DFT results

* AlMe3 adsorbed on bare anatase TiO2(001), coverage 0.78 per nm², reacted: split into AlCH3 (on O) and 2 × CH3 (on Ti), 2 Al-C bonds opened: ωB97M-V//r2SCAN+rVV10 (remark: not checked against measurements; the real surface's reconstruction is left out; counts from the monomer, though the vapour can be largely dimers; other products may be lower) reaction energy for chemisorption from the gas, with reaction at the surface (negative = exothermic) -4.18 eV
* perovskite-type SrTiO3/BaTiO3 superlattice with (111) interfaces, 2 and 2 cation planes in turn, stress-free, space group Cm, pseudocubic axes a ≤ b ≤ c: PBEsol on r2SCAN+rVV10 geometries (remark: this method missed its lab check) ε∞,aa 6.15, clamped-ion permittivity along the b axis 6.12, optical-frequency dielectric constant for E ∥ c 6.07
* clean NiSi(010) (Pnma setting, b the shortest axis), O atom (bonded to 2 Si of the surface) of reacted N2O (split into N2 (on Ni) and O (on Si)), coverage 0.89 per nm²: PBEsol ΔSCF on r2SCAN+rVV10 geometries (remark: its lab check passed, but had no case like this; the thin slab distorts; the surface is metastable, as it has a lower form; other products may be lower) binding energy of the O 1s photoemission line (zero at the Fermi level, calibrated using one measured line) 530.59 eV
* dissociation of adsorbed C2H5 into adsorbed C2H4 and an adsorbed H atom on Si-terminated MnP-type RhSi(011) (axes b < a < c): rev-vdW-DF2 (remark: this method missed its lab check) forward barrier Ea,fwd, referenced to the adsorbed reactant 1.29 eV
* SiO* dissociation to O* and Si* on the Ir(211) surface: harmonic transition-state theory on r2SCAN+rVV10//rev-vdW-DF2 (remark: the same calculation in rev-vdW-DF2 missed its lab check on barriers; the saddle has no imaginary mode on a rigid slab) log10 of the forward rate constant in s⁻¹ at 200 °C -3.0, log10 of the forward rate constant in s⁻¹ at 300 °C -0.2, log10 of the forward rate constant in s⁻¹ at 400 °C 1.7, log10 of the reverse rate coefficient in s⁻¹ per surface site at 300 °C, for unit coverages of the reacting species 0.1, log10 of the reaction probability per gas-surface collision at 300 °C 0.0
* rearranged form of bare C54-TiSi2(001), after adsorbing 5.1 H per nm², 1.57 nm² cell: rev-vdW-DF2//r2SCAN+rVV10 Φ 4.68 eV, change in work function from the unmodified surface 0.10 eV
* one boron atom incorporated on the titanium sublattice of Ti5Si3 at 3.8 Å below the Si/Ti-terminated (0001) face, B relaxes off the site: RPBE on rescaled rev-vdW-DF2 geometries (remark: the same calculation in rev-vdW-DF2 missed its lab check on pure metals) substitution energy E_sub with BH3 gas minus 3/2 H2 as the B reservoir and solid Ti as the Ti reservoir 2.16 eV
* hexagonal niobium diboride (space group P6/mmm, no. 191), Co_i diffusion: PBEsol on r2SCAN geometries (remark: not checked against measurements) migration barrier within the (001) plane 2.11 eV, migration barrier in all three dimensions 2.45 eV, E_sol of Co at the highest saddle point (μ_Co = E_bulk) 6.63 eV, energy of the true interstitial relative to the lowest-energy configuration, in which it occupies a host site 2.23 eV, Em for the direct interstitial mechanism, solute never residing on a host site -0.11 eV
* 4H-SiC(000-1) that is otherwise covered with H, reaction SiCl2(g) → SiCl2* (addition to dangling bonds; the Si atom bridges the two sites) at two neighbouring top atoms (bare C and bare C), 0.98 nm² cell: rev-vdW-DF2//r2SCAN+rVV10 (remark: not checked against measurements) product energy referenced to the separated reactants -3.92 eV
* interstitial O in amorphous InGaZnO4 (cooling rate of 270 × 10¹² K/s), at a site where it rests at charge 0 as a peroxide ion, with O bonded to Zn at 1.94 Å, Zn at 1.98 Å, and O bonded to Zn at 1.93 Å, In at 2.15 Å: HSE06 (remark: a learned potential made the glass; not checked against measurements, and a related check on crystals missed; a single hole may be bound too weakly; one site in one model) (0/−1) defect level below the bottom of the conduction band 0.66 eV, (−1/−2) defect level below the bottom of the conduction band 0.74 eV, (0/−1) defect level above the top of the valence band 1.71 eV, (−1/−2) defect level above the top of the valence band 1.63 eV
* hexagonal tantalum mononitride (space group P-6m2, no. 187), point defect Ru_Ta: optB86b-vdW on r2SCAN geometries (remark: not checked against measurements) Ru impurity formation energy, referenced to bulk Ru and bulk Ta 3.81 eV
* hydroxylated α-Al2O3(0001) surface with 15.3 bridging OH groups per nm², Hf atom (in C6H16HfN2; bonded to 2 N, and to 3 O of the surface) of the adsorbed product of the step O-H* + O-Hf(NEtMe)3* → (O)2Hf(NEtMe)2* + HNEtMe (earlier: Hf(NEtMe)4 binds at O-H and loses NEtMe as HNEtMe), coverage 0.73 per nm²: r2SCAN ΔSCF on r2SCAN+rVV10 geometries (remark: not checked against measurements; the product may have lower forms; less sure for a transition metal in a compound) Hf 4f7/2 XPS chemical shift vs. Hf bonded to 4 N in TEMAHf vapor -0.40 eV, initial-state part of the Hf 4f7/2 shift (relative to Hf bonded to 4 N in gaseous Hf(NEtMe)4) 0.06 eV, final-state (screening) part of the Hf 4f7/2 shift (relative to Hf bonded to 4 N in gaseous Hf(NEtMe)4) -0.46 eV